r²SCAN+rVV10 gives a free-standing (101) film of 6 cation layers cut from tetragonal (P42/nmc) HfO2 (indexed on a 3.6 × 3.6 × 5.2 Å cell, bare, doped with 1 Al for Hf and 1 interstitial H per 45 Å² cell, dopants in the second cation layer) (remark: not checked against measurements; the doped film is only metastable) a solution energy (taking up corundum and H2O and giving off monoclinic HfO2) of 0.683 eV per Al and a change on doping in the vacuum-level step (face near the dopants minus far face) of -0.22 eV.